Calculated properties

gaseous SiH(OEt), name: ethoxohydridosilicon by binary-encounter-Bethe (BEB) theory on Hartree-Fock orbitals with an ωB97M-V threshold (remark: not checked against measurements) => total ionization cross section at an incident electron energy of 10 eV 0.298 Å², total ionization cross section at an incident electron energy of 12 eV 0.818 Å², total ionization cross section at an incident electron energy of 15 eV 1.79 Å², total ionization cross section at an incident electron energy of 20 eV 3.99 Å², total ionization cross section at an incident electron energy of 30 eV 7.27 Å², total ionization cross section at an incident electron energy of 50 eV 9.88 Å²
AlH$_{3}$(N(CH$_{3}$)$_{3}$)(a) → AlH$_{2}$(N(CH$_{3}$)$_{3}$)(a) + H(a) on copper(111) by RPBE//rev-vdW-DF2 (remark: this method puts whole depositions too far uphill) => surface reaction energy ΔE, each adsorbate in its own cell -0.13 eV
SiH2Cl2 adsorbed on Mo(111) by RPBE//rev-vdW-DF2 (remark: the same calculation in rev-vdW-DF2 missed its lab check on binding energies; some starts fell apart, so it may be short-lived) => harmonic-oscillator adsorption free energy at 10 Pa, 200 °C 0.04 eV, harmonic-oscillator adsorption free energy at 10 Pa, 300 °C 0.30 eV, harmonic-oscillator adsorption free energy at 10 Pa, 400 °C 0.54 eV
cubic yttrium(III) oxide in Ia$\bar{3}$, no. 206, Na$_{Y}$, site 8a, first coordination shell 6 × O, average site–O distance 2.28 Å by hybrid DFT (HSE06) (remark: a charge may not be stable; the host's gap may be too narrow) => ε(2+/4+) − E$_{v}$ 0.06 eV, E$_{c}$ − ε(2+/4+) 5.59 eV
a-In-Zn-O (cation ratio In:Zn = 1:2), In atom (bonded to 5 O; 2.93 Å from the defect) at interstitial H (charge +1; as a hydroxyl; nearest metals Zn at 2.3 Å, In at 2.6 Å, In at 2.8 Å, In at 2.9 Å and Zn at 3.2 Å) by HSE06 on r2SCAN geometries (remark: such values missed their lab check, which had only other elements; a learned potential made the glass) => ¹¹⁵In NMR quadrupolar coupling parameter C_Q -88 MHz
non-crystalline InGaZnO$_{4}$ with 6.9 surface OH groups per square nanometer, reaction HfCl4 → HfCl3* + Cl* at a full inhibitor layer of aniline (bound by aniline + OH* → C6H6N* + H2O; 4.3 per nm²), less one molecule per cell,, 1.16 nm² slab cell, gas phase at 10 Pa by transition-state theory on r2SCAN+rVV10 (remark: not checked against measurements; from a constrained structure, not a true saddle; one patch of a glass that a learned potential made; the slab has a lower form; with estimated vibrations) => log10 of the prefactor of the reaction from the adsorbed state in s⁻¹ at 250 °C 13.1, lg(k/s⁻¹) for the reaction starting from the adsorbed state, 250 °C 6.0
single Ga atom on freestanding pristine monolayer 1T-PtSe$_{2}$, saddle-point geometry for through-sheet diffusion by r2SCAN+rVV10 => distance of the atom from the monolayer mid-plane 0.16 Å, net Bader charge of Ga 1.07 e, site-projected moment of Ga (Hirshfeld scheme) 0.02 Bohr magnetons, net spin magnetization 1 Bohr magnetons, shortest gallium–platinum distance 2.31 Å, shortest gallium–selenium distance 2.44 Å
hexagonal hafnium metal (Hf) in P6$_{3}$/mmc, no. 194, bound vacancy–hydrogen pair, hydrogen uptake from gaseous H$_{2}$ at a site bordered by 3 Hf, counting the cost of creating the vacancy by DFT (r2SCAN) (remark: not checked against measurements) => solution energy without ZPE correction 1.65 eV, solution energy E$_{sol}$ including zero-point energy 1.71 eV
cubic boron nitride, As$_{B}$, defect conc. 1E20/cm³, charge 0 by HSE06 (partly with r2SCAN force constants) + T-matrix and Boltzmann transport (remark: the same calculation in r2SCAN missed its lab check; from a small supercell, whose images affect the defect strongly) => lattice contribution to thermal conductivity at room temperature including boundary scattering with L$_{b}$ = 20 nm 51.2 W/(m K), lattice contribution to thermal conductivity at room temperature including boundary scattering with L$_{b}$ = 100 nm 107 W/(m K), lattice contribution to thermal conductivity at room temperature including boundary scattering with L$_{b}$ = 1000 nm 167 W/(m K)
MoP in P-6m2, free-standing 0.8 nm thick (0001) film, 5 atomic layers, both faces Mo-terminated, with 5.5 Cl atoms/nm² adsorbed in an ordered layer on the top face, 300 K, current along [11-20] by DFT (r2SCAN) (remark: not checked against measurements; the adsorbed atoms are so close that they probably repel and overlap) => ballistic conductance per unit width at E − E$_{F}$ = -0.2 eV 8.14 G₀/nm, ballistic conductance per unit width at E − E$_{F}$ = -0.1 eV 7.59 G₀/nm, ballistic conductance per unit width at E − E$_{F}$ = +0.1 eV 4.74 G₀/nm, ballistic conductance per unit width at E − E$_{F}$ = +0.2 eV 4.57 G₀/nm
isolated neutral Ni–Lu atom pair, pair energy minus the sum of the isolated-atom energies, lowest state found by scalar-relativistic Hartree-Fock (remark: not checked against measurements) => V(r = 0.7 Å) 689.5 eV, V(r = 0.8 Å) 381.9 eV, V(r = 0.9 Å) 220.5 eV, V(r = 1 Å) 132.0 eV, V(r = 1.1 Å) 80.96 eV, V(r = 1.2 Å) 50.38 eV
t-phase (P42/nmc) HfO$_{2}$ with an uncompensated O-vacancy concentration of 3.12% of O sites, epitaxially constrained to the polar phase's 0% biaxially strained (111) plane, in its own most stable orientation, Hf$_{32}$O$_{62}$ cell by HSE06 on r2SCAN+rVV10 geometries (remark: not checked against measurements) => calculated band gap (counting any defect levels) 1.98 eV
gaseous AsCl2(SH), name: dichloro(sulfanyl)arsine by ωB97M-V without VV10//ωB97X-D3(BJ) (remark: not checked against measurements) => mean static electronic polarisability 12.3 Å3
AlMe3 adsorbed on Si0.5Ge0.5(100)-(2×1), with one Cl on each dimer atom, coverage 0.82 per nm², intact by ωB97M-V//r2SCAN+rVV10 (remark: not checked against measurements; one random arrangement of the alloy; counts from the monomer, though the vapour can be largely dimers; at best metastable, as a reacted form is lower in r2SCAN+rVV10) => ΔE$_{ads}$ (negative means binding) -0.45 eV
rutile TiO$_{2}$ supercell (8 formula units) with 1 C substituting for Ti, stress-free, space group Cm by r2SCAN+rVV10 (remark: not checked against measurements) => mean titanium–ligand distance 1.919 Å, shortest Ti–ligand distance 1.770 Å, Ti-site ECoN 5.2, largest deviation of Ti from its ideal lattice site 0.20 Å, mean carbon–ligand distance 1.293 Å, shortest C–ligand distance 1.293 Å
InAs (F-43m) with Se on 3.12% of the As sites (5.6×10²⁰ cm⁻³), periodic array of neutral dopants, at the undoped r2SCAN+rVV10 lattice, site symmetry -43m by DFT (r2SCAN) (remark: not checked against measurements) => average distance from Se to its nearest neighbors 2.739 Å, Se offset from the regular lattice position 0.00 Å, ⟨d$_{NN}$⟩ of the replaced atom in the pure host 2.634 Å
zinc-blende gallium(III) phosphide in F$\bar{4}$3m, no. 216, F$_{P}$, q = 0, F displaced into an interstitial–vacancy-like geometry, n$_{def}$ = 1 × 10²⁰ cm⁻³ by HSE06 (partly with r2SCAN force constants) + T-matrix and Boltzmann transport (remark: the same calculation in r2SCAN missed its lab check) => lattice contribution to thermal conductivity at room temperature including boundary scattering with L$_{b}$ = 20 nm 5.62 W/(m K), lattice contribution to thermal conductivity at room temperature including boundary scattering with L$_{b}$ = 100 nm 10.3 W/(m K), lattice contribution to thermal conductivity at room temperature including boundary scattering with L$_{b}$ = 1000 nm 18.1 W/(m K)
adsorption structure of NH$_{2}$ on bare, non-hydroxylated m-HfO$_{2}$(001), molecularly adsorbed at 0.95 per nm² by rev-vdW-DF2//r2SCAN+rVV10 (remark: not checked against measurements; the surface is metastable, as it has a lower form) => ΔE$_{ads}$ (negative means binding) -1.83 eV
[Ru(NCS)(H$_{2}$O)$_{5}$]2+ cation in aqueous media, octahedral, doublet, ligand bound by 1 N; ligand, in any protonation state: thiocyanate by B3LYP-D4/C-PCM with 12 explicit outer waters => ⟨r(Ru–N_lig)⟩ 1.951 Å, average ruthenium–water bond length 2.077 Å, number of solute–outer water hydrogen bonds with the solute as donor 10, number of hydrogen bonds accepted from outer-sphere water molecules 1
CH3Cl adsorbed on Al/Ni-terminated NiAl(110) by rev-vdW-DF2 (remark: this method missed its lab check) => binding energy to the surface (negative if bound) -0.32 eV, ΔE$_{f}$ (vs. CH$_{4}$(g), HCl(g), H$_{2}$(g)) 0.52 eV
SiCl$_{3}$F* ⟶ SiCl$_{3}$* + F* dissociation on the mixed Ru/Si-terminated (110) facet of RuSi (CsCl type) by r2SCAN+rVV10//rev-vdW-DF2 (remark: not checked against measurements) => surface reaction energy ΔE, each adsorbate in its own cell -0.55 eV
the reaction Mo((CH3)3CN)(NH)* → Mo((CH3)3CNH)N* on Mo/N-terminated β-Mo2N(001) by RPBE//rev-vdW-DF2 (remark: this method puts whole depositions too far uphill; the program warned about an electronic state) => surface reaction energy ΔE, each adsorbate in its own cell 0.57 eV
reaction of the OH⁻ anion with Si(CH$_{3}$)$_{3}$–NHSiH$_{3}$ (model compound for SiCN) that cleaves the Si–N linkage in water, microsolvated by 3 extra waters, 1 mol/L etchant, associative route by B3LYP-D4/C-PCM (remark: this method missed its lab check; ωB97M-V's Si-N barriers are far below those from measured etch rates) => free energy difference at 25 °C between the two points that fix the ωB97M-V barrier (upper minus lower) 113.0 kJ mol⁻¹
polar Pca2₁ HfO$_{2}$ containing Ca on 3.12% of cation sites together with compensating O-site vacancies on 1.56% of O sites, stress-free, single Hf$_{31}$CaO$_{63}$ special quasirandom structure, collective polarization reversal through the Pbcm intermediate with oxygen crossing the cation planes by r2SCAN+rVV10 (remark: this method missed its lab check; real films switch at far lower fields) => intrinsic coercive field from the maximum slope of the switching path, forward 18.4 MV/cm, E$_{c}$,int from the path's maximum slope, backward direction 18.3 MV/cm
gaseous AlMe2(NMe3), name: dimethyl(trimethylamine)aluminium by binary-encounter-Bethe (BEB) theory on Hartree-Fock orbitals with an ωB97M-V threshold (remark: not checked against measurements) => total ionization cross section at an incident electron energy of 8 eV 1.18 Å², total ionization cross section at an incident electron energy of 10 eV 1.90 Å², total ionization cross section at an incident electron energy of 12 eV 2.76 Å², total ionization cross section at an incident electron energy of 15 eV 4.44 Å², total ionization cross section at an incident electron energy of 20 eV 8.63 Å², total ionization cross section at an incident electron energy of 30 eV 14.7 Å²
vacant O site near the amorphous HfO$_{2}$/monolayer WS$_{2}$ interface, interface 1, depth 6.1 Å into a-HfO$_{2}$, 3 hafnium neighbors by HSE06+D3(BJ) (remark: one site in one model; one charge is only metastable; includes a wider rearrangement of the stack; not converged with the cell's size; a lower structure may be missing; this method missed its lab check; includes rebonding) => vertical level above valence band of monolayer WS2 (charge +1 to +2) 1.19 eV, relaxation energy after the vertical transition from charge +1 to +2 1.62 eV, configuration-coordinate difference ΔQ between the +2 and +1 charge states 24.0 amu^½ Å
HfO$_{2}$:Si (Pca2₁, Si on 9.38% of cation sites), zero stress, one Hf$_{29}$Si$_{3}$O$_{64}$ special quasirandom structure (SQS) by DFT-LDA => one third of the trace of the static dielectric tensor at fixed strain 27.3, static dielectric constant for E ∥ a (long axis), clamped cell 19.2, clamped static relative permittivity along b 30.9, ε$_{33}$^S (static, polar axis c) 31.9
bare (010) surface of NiSi (space group Pnma, b < a and b < c), surface Ni atom (bonded to 4 Si, and to In of the adsorbate; level with the adsorbate-free surface's top heavy atom) beside reacted InCl3 (split into In (on Ni) and 3 × Cl (on Si)), surface concentration Γ = 0.89 nm⁻² by RPBE ΔSCF on r2SCAN+rVV10 geometries (remark: its lab check passed, but had no case like this; the thin slab distorts; the surface is metastable, as it has a lower form; its calibration, in a metal, may not carry over; other products may be lower) => E$_{B}$(Ni 2p3/2) (E$_{F}$ = 0, calibrated to one experimental line) 853.15 eV
adsorbate-free W (110) facet, C atom (bonded to H, 2 C and Ru, and to W of the surface; one of 2 alike) of intact adsorbed Ru(EtCp)2, surface concentration Γ = 0.88 nm⁻² by PBEsol ΔSCF on r2SCAN+rVV10 geometries (remark: not checked against measurements; partly dissociated, with a bond stretched by over 18%) => C 1s chemical shift ΔE$_{b}$ against C with H, 2 C and Ru neighbours (the heavy ones at 1.43, 1.43 and 2.18 Å) in Ru(EtCp)2 vapour, corrected by adding the work function of the adsorbate-free substrate -0.47 eV
gas-phase dissociative ionization e⁻ + Ru(allyl)I(CO)2 → Ru(allyl)(CO)2⁺ + I + 2 e⁻ by B2GP-PLYP-D3(BJ)//ωB97X-D3(BJ) (remark: not checked against measurements) => minimum energy thermochemically required for the reaction at 0 K 9.55 eV
4H-carborundum, V$_{C}$–V$_{C}$ complex, 4H polytype, charge -1, spin 1/2, on the quasi-cubic site of C and the quasi-cubic site of C, about C1 symmetry, nucleus: Si with 3 C at 1.88 to 1.89 Å, with the most spin by DD-PBE0 on HSE06 geometries => site spin magnetisation (Voronoi-cell integration) 0.356 electrons
hydroxylated monoclinic ZrO$_{2}$($\bar{1}$11), with 4.5 bridging OH per nm², after replacing 3.0 OH per nm² by F, removal of one surface atom as ZrF4(g), 1.33 nm² supercell by RPBE//r2SCAN+rVV10 (remark: not checked against measurements; an upper bound) => E$_{removal}$ (easiest site found, any ligands from the surface) 2.92 eV